Calculated properties

FrLi2Al6Sb3Te6 [P-4m2] by r2SCAN+D4 → density 4.52 g/cm³, energy above competing phases 30 meV/atom
ThSb3N [P4/nmm] by PBEsol → density 8.11 g/cm³, energy above competing phases 61 meV/atom, states at Fermi level 0.33 per eV per atom
Ba3As14 [R-3m] by r2SCAN+rVV10 → density 3.68 g/cm³, cohesive energy 3.23 eV/atom
ScVC [C2/m] by r2SCAN → density 4.35 g/cm³, energy above competing phases 98 meV/atom, cohesive energy 5.92 eV/atom, states at Fermi level 0.64 per eV per atom
germanium telluride [P4_2/ncm] by r2SCAN → density 5.47 g/cm³, energy above competing phases 91 meV/atom, cohesive energy 3.05 eV/atom; vs observed: GeTe (R3m): cohesive energy = 589 kJ/mol, or 3.05 eV per atom (heats of formation); GeTe (rhombohedral, low-temperature, R3m): density = 6.29 g/cm³ (x-ray density)
zirconium silicon selenide [P4/nmm] by r2SCAN+rVV10 → density 5.94 g/cm³, energy above competing phases -110 meV/atom, cohesive energy 5.74 eV/atom, states at Fermi level 0.10 per eV per atom; vs observed: density = 5.98 g/cm³ (tetragonal, X-ray density)
BaPbCo2Fe2F12 [Cc] by HSE06 → density 4.85 g/cm³, energy above competing phases 48 meV/atom
Li4MgCd2ZnTe4Br4 [Pmc2_1] by r2SCAN → density 4.09 g/cm³, energy above competing phases 34 meV/atom, cohesive energy 2.81 eV/atom
LiLu3Cu2S6 [P31m] by r2SCAN → density 5.91 g/cm³, energy above competing phases 19 meV/atom, cohesive energy 5.04 eV/atom
ThFeCoAl [Pmma] by r2SCAN → density 8.57 g/cm³, energy above competing phases 55 meV/atom, cohesive energy 5.00 eV/atom, states at Fermi level 0.61 per eV per atom
K2SrCu2Ge2Se6 [C2] by r2SCAN → density 4.11 g/cm³, energy above competing phases 23 meV/atom, cohesive energy 3.55 eV/atom
Ba4InO [Cmcm] by rev-vdW-DF2 → density 5.17 g/cm³, energy above competing phases 58 meV/atom, states at Fermi level 0.44 per eV per atom
NaLiBiSbSe4 [P2/m] by r2SCAN+rVV10 → density 5.71 g/cm³, cohesive energy 3.14 eV/atom
copper indium diselenide [Pmc2_1] by r2SCAN+rVV10 → density 5.77 g/cm³, energy above competing phases 8 meV/atom, cohesive energy 3.57 eV/atom, states at Fermi level 0.00 per eV per atom; vs observed: CuInSe2 (I-42d): cohesive energy = 3.239 eV per atom (mass spectrometry); CuInSe2 (chalcopyrite, I-42d): density = 5.77 g/cm³
Rb2Mg2BrCl5 [P4/mmm] by r2SCAN+rVV10 → density 3.12 g/cm³, energy above competing phases 18 meV/atom, cohesive energy 3.53 eV/atom
HfPd2Hg2 [P4/nmm] by r2SCAN+rVV10 → density 13.77 g/cm³, cohesive energy 3.90 eV/atom, states at Fermi level 0.331 per eV per atom
Cs3K9B24O40Br4 [Cm] by r2SCAN → density 3.03 g/cm³, energy above competing phases 10 meV/atom, cohesive energy 5.99 eV/atom
Bi4MgS7 [Cm] by r2SCAN+rVV10 → density 6.11 g/cm³, energy above competing phases 18 meV/atom, cohesive energy 3.44 eV/atom
Ga2GeS [I-42d] by r2SCAN → density 4.59 g/cm³, energy above competing phases 9 meV/atom, cohesive energy 3.50 eV/atom
GaAlSb2 [I-42d] by r2SCAN+rVV10 → density 4.90 g/cm³, energy above competing phases 3 meV/atom, cohesive energy 3.30 eV/atom
Sr3As2O [P4/mbm] by r2SCAN+rVV10 → density 4.97 g/cm³, energy above competing phases 40 meV/atom, cohesive energy 4.30 eV/atom
Ba3AgCdS3F3 [Pmm2] by r2SCAN → density 5.22 g/cm³, energy above competing phases 38 meV/atom, cohesive energy 4.48 eV/atom
Be27PoS26 [F-43m] by r2SCAN → density 2.67 g/cm³, energy above competing phases 25 meV/atom, cohesive energy 4.51 eV/atom
CuTcO4 [Cmcm] by r2SCAN → density 4.79 g/cm³, energy above competing phases -19 meV/atom, cohesive energy 4.87 eV/atom